First-principles data

| Compound | Space group | System | Theory | Remark | Result | experiment |
|---|---|---|---|---|---|---|
| SiGe3 | Imm2 | - | PET-MAD-S 1.6 (machine-learned potential) | - | highest zone-centre vibration of the computed cell 387.6 cm⁻¹; energy of mixing from Si and Ge in the P63/mmc structure 1.512 meV/atom | - |
| Na2HfAs2 | P-3m1, #164 | - | PBEsol+SOC | - | volume 22.6 Å³ per atom | - |
| HfTiN2 | Pmma | on the lattice of HfMoN2 | DFT-PBEsol | - | density of states within about 0.2 eV of the Fermi level 0.404 states/eV per atom | - |
| InSbO2 | P63/mmc, #194 | - | DFT-PBEsol | - | lowest optical phonon at the zone centre (negative if imaginary) 40.03 cm⁻¹ | - |
| HfNBr | Pmmn, #59 | - | r²SCAN+D3(BJ) | without LO-TO splitting | top optical phonon 697 cm⁻¹ | - |
| Rh3Co | Pm-3m, #221 | - | DFT-PBEsol | - | density of states within about 0.2 eV of the Fermi level 1.537 states/eV per atom; mean Fermi velocity 3.438 10⁵ m/s; spin polarisation near the Fermi level 4.63 %; largest spin moment on one atom 1.812 μB | - |
| AgHS | Aem2, #39 | +1.5% biaxial strain parallel to (100) | HSE06+D3 | - | volume 19.2 Å³ per atom | - |
| Cd2SnPbPBi3 | P1, #1 | at the lattice parameters of Cd2SnPbPSb3 | DFT-PBEsol | doubtful: the cells may differ in a second way, such as a distortion that only some of them made, so their differences needn't come from the stated change; without LO-TO splitting | top optical phonon 316 cm⁻¹ | - |
| PbCdSTe | R3m, #160 | - | hybrid DFT (HSE06) | - | energy of formation -0.47 eV per atom | - |
| LiZrSe2 | P-3m1, #164 | +0.75% uniaxial strain parallel to [0001] | DFT-PBEsol | - | lowest optical phonon at the zone centre (negative if imaginary) 144.4 cm⁻¹ | - |
| Al3PAs2 | P3m1, #156 | -1% uniaxial strain parallel to [1-100] | DFT (r2SCAN) | - | computed smallest direct gap 2.733 eV | - |
| Ag10InSn | C2/m, #12 | - | DFT (r2SCAN) | without LO-TO splitting | top optical phonon 158 cm⁻¹ | - |
| Ge3As4 | P-43m | - | DFT-PBEsol | without LO-TO splitting | top optical phonon 271 cm⁻¹ | - |
| GeAlSbSe | P3m1 | - | SevenNet-0+D3(BJ) (machine-learned potential) | - | energy of formation -0.32 eV per atom | - |
| La6As2PSb3 | C2/m, #12 | - | GAM | - | energy of formation -0.95 eV per atom | - |
| Ga2AlNAs2 | I-4m2, #119 | pressurized to 5 GPa | HSE12s | - | computed band gap 0.87 eV | - |
| CoSnF6 | R-3 | - | hybrid DFT (HSE06) | - | largest spin moment on one atom 2.754 μB | - |
| VRuCu2 | P4/mmm, #123 | - | DFT (r2SCAN) | without LO-TO splitting | top optical phonon 265 cm⁻¹ | - |
| VRh3 | Pm-3m | +0.75% uniaxial strain along [111] | HSE12 | without LO-TO splitting | top optical phonon 257 cm⁻¹ | - |
| NaICl6 | R-3, #148 | - | PBEsol+SOC | - | elastic constant C33 21.53 GPa; elastic constant C44 6.07 GPa; Poisson's ratio (Hill average) 0.293; longitudinal speed of sound in a polycrystal 2.564 km/s; transverse speed of sound in a polycrystal 1.387 km/s; elastic Debye temperature 152.4 K | - |
| anti-ReO3-type Na3N | - | - | hybrid DFT (HSE06) | - | lowest optical phonon at the zone centre (negative if imaginary) 103.6 cm⁻¹ | - |
| Zr4ZnC2Sb | P-6m2, #187 | at the lattice parameters of Zr4SnC2Sb | hybrid DFT (HSE06) | - | computed band gap 0.00 eV | - |
| SrPbCdO2Br2 | Cm | on the lattice of BaPbCdO2Br2 | DFT (r2SCAN) | without LO-TO splitting | top optical phonon 494 cm⁻¹ | - |
| Ag2PSe4 | I-42m, #121 | - | SevenNet-l3i5 (machine-learned potential) | doubtful: it relaxed to a cell whose proportions differ from the given one's by over 8% | energy of formation -0.08 eV per atom | - |
| Pb3HgSe2Te2 | R-3m | - | PET-OMAD-S (machine-learned potential) | - | energy of formation -0.32 eV per atom | - |
| Ni2Ag3 | R-3m, #166 | at the lattice parameters of Pt2Ag3 | DFT-PBEsol | - | density of states within about 0.2 eV of the Fermi level 0.985 states/eV per atom; spin polarisation near the Fermi level -46.94 %; largest spin moment on one atom 0.318 μB | - |
| Hf2SnS2Se4 | P3m1 | - | HSE06+D3(BJ) | - | computed smallest direct gap 2.012 eV | - |
| Li2InAlSeS3 | P1 | - | M08-HX | - | computed smallest direct gap 5.961 eV | - |
| D022 VPd3 | I4/mmm, #139 | -2% biaxial strain parallel to (001) | HISS | doubtful | energy relative to the unstrained cell 7.597 meV/atom; mean in-plane stress, positive in tension -3.698 GPa | - |
| SrC2 | P42/mnm, #136 | - | hybrid DFT (HSE06) | doubtful: it includes the strain energy of another functional's geometry | energy of formation 0.00 eV per atom | SrC2 (tetragonal, I4/mmm): formation enthalpy -84.5 kJ/mol (298 K) |
| MgZn2WN4 | I-42m, #121 | - | DFT (r2SCAN) | - | volume 12.4 Å³ per atom | - |
| La2NiGe3 | Pmm2, #25 | - | DFT-PBEsol | - | density of states within about 0.2 eV of the Fermi level 0.465 states/eV per atom; shear modulus (Hill average) 52.27 GPa; Young's modulus (Hill average) 130.7 GPa; Drude plasma energy (mean over directions) 2.359 eV; resistivity times mean free path, ρλ (mean over directions) 36.33 10⁻¹⁶ Ω m²; Poisson's ratio (Hill average) 0.250 | - |